Simulation summary

Formula & Space group & System & Functional & Remark & Result & observed \\
\hline
MnAlSi & P4/nmm & - & DFT (r2SCAN) & doubtful; without LO-TO splitting & highest Γ-point phonon frequency 421 cm-1 & - \\
Nb2Pt9Al & P4/mmm & neutral Pt vacancy (site 3 of 4), 24-atom cell, from the pure elements & PET-OMAD-S (machine-learned potential) & - & E_form 2.03 eV & - \\
Sr2AgGa4Ge3 & C222 & In substituting for Ga (site 2 of 3), 1 in 12 & optB88-vdW & doubtful: it includes the strain energy of another functional's geometry & energy of substitution 0.37 eV & - \\
Rb2NaIrCl6 & I4/m & neutral point defect V_Cl (6-fold site), 30-atom cell & DFT (LDA) & - & net spin magnetisation per cell 1 Bohr magnetons; largest atomic spin magnetic moment 0.647 Bohr magnetons & - \\
Tl2Hg3Se4 & C2/c & neutral point defect V_Tl, 36-atom cell, from the pure elements & hybrid DFT (HSE06) & doubtful: it includes the strain energy of another functional's geometry & E_form 1.85 eV & - \\
BeCd3Te4 & I-42m & - & DFT (r2SCAN) & - & bulk elastic modulus 45 GPa & - \\
TiRhPtZn & I-4m2 & - & r2SCAN+SOC & - & average volume per atom 14.3 Å^3/atom & - \\
YFeB (1 0 0) & P4/nmm & 7.0 Å film & hybrid DFT (HSE06) & doubtful & work function φ 3.48 eV & - \\
Mg5Cd3S8 & P-4 & Au substituting for Cd (site 1 of 2), 1 in 6 & DFT (r2SCAN) & - & energy of substitution 2.85 eV & - \\
Ti2Si & P31m & neutral Si vacancy (site 2 of 2), 27-atom cell & hybrid DFT (HSE06) & - & density of states within about 0.4 eV of the Fermi energy 0.491 states/eV per atom & - \\
HfFe4Ge6 (0 0 1) & I-42m & 13.0 Å film & DFT (r2SCAN) & - & average distance from each atom to its closest neighbor 2.364 angstrom; vertical distance between the film's topmost and bottommost nuclei 12.13 angstrom; minimum nearest-neighbour distance 2.252 angstrom & - \\
LuB12 & Fm-3m & (001) surface, 11.1 Å film & MS1 & - & work function φ 5.37 eV & LuB12 (phase not stated): work function = 4.3 eV (compact sample, effective value at 1900 K, thermionic emission) \\
Mg3Y3Hg3TlIn2 & Imm2 & - & DFT (r2SCAN) & - & density of states within about 0.4 eV of the Fermi energy 0.307 states/eV per atom; energy relative to the composition-weighted average of MgYHgTl and MgYHgIn in their F-43m forms -0.278 meV per atom & - \\
SrLa5Au6 & C2/m & point defect Ag_Au (next to 6 Au, 6 La and 2 Sr), 1 in 18 & hybrid DFT (HSE06) & - & density of states within about 0.4 eV of the Fermi energy 0.624 states/eV per atom & - \\
Cu3VSe2Te2 & Cmm2 & neutral antisite vanadium on the Te sublattice, 32-atom cell & DFT (r2SCAN) & - & net spin magnetisation per cell 5 Bohr magnetons; largest atomic spin magnetic moment 3.078 Bohr magnetons & - \\
AgAlS2 (silver aluminum disulfide) & Pna2_1 & (1 0 0) face, 16.4 Å film & r2SCAN+D4 & - & ionization potential 6.19 eV & - \\
Au5Zn2 & C2/c & - & hybrid DFT (HSE06) & - & computed band gap Eg 0.00 eV & - \\
In2Al8As5Sb5 & P1 & - & hybrid DFT (HSE06) & - & computed largest Eg near the Fermi energy 0.999 eV; computed highest occupied to lowest unoccupied eigenvalue gap 0.999 eV & - \\
BaMgAuAg & R3m & neutral point defect V_Mg, 32-atom cell, from the pure elements & r2SCAN+SOC & doubtful: it includes the strain energy of another functional's geometry & E_form 1.21 eV & - \\
LaFe5Al7 & C2 & point defect Zn_Al (next to 7 Al, 6 Fe and 1 La), 1 in 14 & DFT (PBEsol) & - & cell parameter a 9.993 angstrom; cell parameter along the b axis 8.651 angstrom; lattice constant c 4.984 angstrom; average distance from the impurity site to the 14 nearest atoms 2.820 angstrom; relative change in volume per atom -0.149 % & - \\
MgHg2S3 & Imm2 & - & PET-MAD-S 1.6 (machine-learned potential) & - & lowest Γ-point phonon frequency excluding acoustic modes (imaginary reported as negative) 25.30 cm-1 & - \\
Ru3PdAl4 & Pmmm & neutral point defect Ru_Al (next to 6 Al and 8 Ru), 32-atom cell, from the pure elements & PET-MAD-S 1.6 (machine-learned potential) & - & E_form 2.99 eV & - \\
VW (1 1 0) & Fd-3m & 8.7 Å film & DFT (r2SCAN) & - & specific surface energy 3.11 J/m² & - \\
Ca3YZr2N6 & - & (010)-cut slab, about 10 Å thick ({11-20} on the underlying hexagonal axes), with Cd for the outermost Ca & DFT (PBEsol) & - & density of states within about 0.2 eV of the Fermi energy 0.695 states/eV per atom & - \\
SiBiTe3 & R-3 & freestanding sheet, 1 layer & sX-LDA & - & electron affinity χ 4.11 eV & - \\
BaPtGa & P4/nmm & (100) surface, 4.6 Å film & hybrid DFT (HSE06) & doubtful: it includes the strain energy of another functional's geometry & specific surface energy 0.50 J/m² & - \\
Pd4P & I41/a & (001) surface, 11.1 Å film & r2SCAN+SOC & - & work function φ 4.45 eV & - \\
SrSnO3 (strontium tin oxide) & Imma & point defect Re_Sr, 1 in 8 & MS-B86bl & doubtful: it includes the strain energy of another functional's geometry & energy of substitution 9.31 eV & - \\
ZrMnP & Pnma & - & PBEsol+DMFT & - & largest persistent d-electron local moment in the paramagnet 1.636 Bohr magnetons; max. instantaneous d moment 2.438 Bohr magnetons & - \\
NbPt4Pd2 (1 0 0) & C2/m & 8.7 Å film & DFT (PBEsol) & - & density of states within about 0.2 eV of the Fermi energy 0.847 states/eV per atom & - \\
IrPtGe2 (0 1 0) & P2_1/m & 3.7 Å film & WC & - & computed band gap Eg 0.00 eV & - \\
chalcopyrite AGS & - & point defect Ni_Ag, 1 in 8 & hybrid DFT (HSE06) & - & computed largest Eg near the Fermi energy 1.822 eV; computed highest occupied to lowest unoccupied eigenvalue gap 1.822 eV; net spin magnetisation per cell 1 Bohr magnetons; largest atomic spin magnetic moment 0.948 Bohr magnetons & undoped AgGaS2 (I-42d): band gap = 2.62 eV (298 K) \\